Simulation summary

compound, symmetry, system, method, remark, result
clausthalite (PbSe), -, Sb_Pb, DD-RSH-CAM, a further charge may be stable; this method missed its lab check, highest stable charge state 1 e; lower limit of the stable charge states 0.00 e
ceria (CeO2), Fm-3m, B_O, r2SCAN with HSE06 band edges, a further charge may be stable, highest stable charge state 5 e; lower limit of the stable charge states 4 e
InSb, -, Au_i, hybrid DFT (HSE06), a lower state may be missing; this method missed its lab check, highest stable charge state 1 e; lower limit of the stable charge states 0.00 e
ordered Hf0.5Zr0.5O2, P21, "Pd_Hf, atomically ordered alloy", DD-RSH-CAM, the carriers may be the host's own; a charge may not be stable, highest stable charge state 2 e
wurtzite BeO, P63mc, Sr on Be's site, r2SCAN with HSE06 band edges, -, highest stable charge state 1 e; lower limit of the stable charge states -2 e
ferroelectric LiNbO3, R3c, Gd on Li's site, hybrid DFT (HSE06), a further charge may be stable, highest stable charge state 2 e; lower limit of the stable charge states 0.00 e